Simulation summary

1. Ti₅ZnIn₃ (P6₃/mcm): DFT (PBE) formation enthalpy -0.13 eV per atom
2. Si₃F₁₀ (Cm): r2SCAN+D4 formation enthalpy -3.22 eV per atom
3. Na₃BiO₄ (Cmmm): DFT (r2SCAN) formation enthalpy -1.49 eV per atom [expt.: Na3BiO4 (P2/c): formation enthalpy = -288 kcal/mol (298 K)]
4. ordered Cs₀.₅K₀.₅Te (Fm3̄m): DFT (PBE) formation enthalpy -0.55 eV per atom
5. Sr₃PuN₄ (Fmm2): DFT (r2SCAN) formation enthalpy -1.04 eV per atom
6. La₃Ac₃Sb₂Se₆ (R3): r2SCAN+rVV10 formation enthalpy -2.12 eV per atom
7. MnSeO3 (C2/m): r2SCAN+U formation enthalpy -1.42 eV per atom [expt.: MnSeO3 (amorphous): formation enthalpy = -165.9 kcal/mol (298 K, solution calorimetry)]
8. KVF₆ (R3̄m): PBE+U formation enthalpy -3.07 eV per atom